Computed values

Crystal; Space group; System; Functional; Remark; Result
beta-Si3N4; P63/m; interstitial Fe, net spin 3 μB at charge +1 and 2 μB at charge 0; HSE06; -; "ΔQ (+1/0) 0.71 amu^½ Å; maximum atomic displacement between charge states +1 and 0 0.04 Å"
wurtzite GaN; P63mc; interstitial H, net spin 1 μB at charge 0 and 0 μB at charge -1; DD-r²SCAN; one charge is never the lowest (negative U); "ΔQ (0/-1) 2.21 amu^½ Å; maximum atomic displacement between charge states 0 and -1 0.23 Å"
ferroelectric orthorhombic HfO2; -; H in an interstitial position (H_i), net spin 0 μB at charge +1 and 1 μB at charge 0; r2SCAN; one charge is never the lowest (negative U); "ΔQ (+1/0) 2.66 amu^½ Å; maximum atomic displacement between charge states +1 and 0 0.49 Å"
3C-SiC; F-43m, No. 216; Si vacancy (V_Si), net spin 2 μB at charge 0 and 3 μB at charge -1, in a metastable form at charge 0; HISS; may be a broken-symmetry spin state; "ΔQ (0/-1) 0.69 amu^½ Å; maximum atomic displacement between charge states 0 and -1 0.06 Å"
O vacancy close to the SiO2/GaN interface for the two polar orientations of GaN; -; 5.8 Å into the amorphous SiO2 from interface 1, the Ga face, (0001), of GaN against SiO2, at a site bonded to 2 Si; HSE06; "one site in one model; not converged with the cell's size; this method missed its lab check; includes rebonding"; ΔQ (+2/0) 29.1 amu^½ Å
near-interface N vacancy in Si3N4/Si(111); -; 2.9 Å into the amorphous Si3N4 from interface 2, at a site bonded to 3 Si; HSE06; "one site in one model; includes a wider rearrangement of the stack; this method missed its lab check; includes rebonding"; ΔQ (+1/-1) 17.3 amu^½ Å
alpha-quartz SiO2; P3221; interstitial Ir, net spin 1 μB at charge +2 and 2 μB at charge +1, in a metastable form at charge +1; r2SCAN; -; "ΔQ (+2/+1) 6.77 amu^½ Å; maximum atomic displacement between charge states +2 and +1 0.48 Å"
c-Si; -; divacancy (V2) (V_Si–V_Si), net spin 1 μB at charge -1 and 0 μB at charge -2; r2SCAN; "the spin is unsure; may be a broken-symmetry spin state"; "ΔQ (-1/-2) 2.59 amu^½ Å; maximum atomic displacement between charge states -1 and -2 0.21 Å"
interstitial H near the interface of HfO2/SiO2 on Si0.75Ge0.25(001) strained to Si; -; 0.4 Å into the Si0.75Ge0.25 from interface 4, the lower (001) face of Si0.75Ge0.25 against SiO2, bonded to 2 Si at charge +1, bonded to 1 Si at charge -1; HSE06; "one site in one model; one charge is only metastable; its depth differs with its charge; this method missed its lab check; includes rebonding"; ΔQ (0/-1) 28.4 amu^½ Å
InGaZnO4; P2/m; N on O's site next to a vacancy of O, with its cations ordered, on the O site with 2 Ga + 2 Zn neighbours at a mean 2.03 Å and the O site with 3 In + 1 Zn neighbours at a mean 2.12 Å, net spin 1 μB at charge +2 and 0 μB at charge +1, in a metastable form at charge +1; HSE06; the pair isn't bound at some charges; "ΔQ (+2/+1) 4.36 amu^½ Å; maximum atomic displacement between charge states +2 and +1 0.27 Å"
monoclinic ZrO2; P2_1/c, No. 14; W substitutional on Zr (W_Zr), net spin 0 μB at charge +2 and 1 μB at charge +1; HSE06; -; "ΔQ (+2/+1) 1.42 amu^½ Å; maximum atomic displacement between charge states +2 and +1 0.13 Å"
β-Ga2O3; C2/m; C on O's site, on the O site with 3 Ga neighbours at a mean 1.91 Å, net spin 0 μB at charge +2 and 1 μB at charge +1, in a metastable form at charge +1; DD-r²SCAN; one charge is never the lowest (negative U); "ΔQ (+2/+1) 2.85 amu^½ Å; maximum atomic displacement between charge states +2 and +1 0.18 Å"